* tetragonal Ba4OSb2 in I4mm, no. 107: r2SCAN+rVV10 D_calc 5.33 g cm⁻³, decomposition energy (negative if stable) -66 meV per atom, crystal binding energy relative to isolated atoms 4.29 eV/atom
* AlV2O4 in Fd-3m: GGA-PBE E_f -2.40 eV/atom